{"compound": "Co2Ag2Rh3", "space_group": "Cm", "method": "HSE06", "remark": "doubtful: the cell isn't fully relaxed", "E_f [eV/atom]": 0.0}